compound & space group & system & functional & remark & workfunction [eV] & expt. \\
\hline
NiAl$_5$ (110) & P4/mmm & 9.9 Å thick layer & HLE17 & - & 5.06 & - \\
ordered Si$_{0.5}$Sn$_{0.5}$ (001) & Fmmm & 11.0 Å thick hydrogen-passivated film & rev-vdW-DF2 & - & 4.21 & - \\
TiV$_2$Ru (110) & F$\bar{4}$3m & 6.4 Å thick layer & LDA & - & 4.36 & - \\
HfZrSn (001) & P4/nmm & 7.9 Å thick layer & HSE & - & 3.70 & - \\
NbPt3Al2 & P4/mmm & (101) surface, 13.7 Å film & HSE & - & 4.58 & - \\
Sr2CoOsO6 & I4/m & (100) surface, 11.0 Å film & r²SCAN & doubtful & 4.65 & - \\
YFeAl$_4$ (001) & Pmma & 6.7 Å thick layer & GGA-PBEsol & - & 3.75 & - \\
HfTa$_2$Al$_2$ & - & slab model of the (100) surface, about 11 Å thick, orientation given in the ordered crystal's axes, with indium in place of the outermost aluminum & r²SCAN & - & 4.32 & - \\
Zr2TiIr2In3 & Amm2 & (010) surface, 12.9 Å film & HISS & - & 3.98 & - \\
elemental iron (0001) & R$\bar{3}$m & 7.7 Å thick layer & r²SCAN & doubtful & 5.21 & Fe (α, Im-3m): work function = 4.5 eV (thermionic) \\
La2SeSTe4 & - & 2D sheet & r2SCAN+SOC & doubtful & 4.93 & - \\
LaPtRhGe$_2$ (100) & P4/nmm & 6.4 Å thick layer & HSE & - & 3.97 & - \\
U2Ni2Sn & P4/mbm & (100) surface, 13.3 Å film & LDA & - & 3.72 & - \\
Nb2PtAl3 & P63/mmc & (10-10) surface, 9.0 Å film & GGA-PBEsol & - & 4.06 & - \\
beta-RbCO$_2$ (010) & - & 11.3 Å thick layer & sX-LDA & doubtful & 4.19 & - \\
Y$_2$Cu$_2$Ga (010) & C2/c & 8.1 Å thick layer & LDA & - & 3.01 & - \\